compound; symmetry; case; method; result
theta-Al2O3; -; silicon at the aluminum position neighboring nitrogen at the oxygen position, charge +1, spin 1/2, on the Al site with 4 O at a mean 1.77 Å and the O site with 3 Al at a mean 1.79 Å, about C1 symmetry, nucleus: Al with 3 O at 1.74 to 1.78 Å and 1 N at 1.86 Å, 1.86 Å from the atom with the most spin; DD-PBE0 on HSE06 geometries; "quadrupole coupling eQVzz/h of ²⁷Al 7.00 MHz; net spin on the atom (in its Voronoi cell) 0.001 electrons"
wurtzite AlN; P6_3mc; palladium at the aluminum position, charge +1, spin 1, about C3v symmetry, nucleus: Al with 4 N at 1.87 to 1.89 Å, 3.18 Å from the atom with the most spin, mean of 6 alike; HSE06; "quadrupole coupling eQVzz/h of ²⁷Al -2.60 MHz; field-gradient asymmetry η 0.73; net spin on the atom (in its Voronoi cell) 0.009 electrons; net d spin on the atom (in its PAW sphere) 0.004 electrons"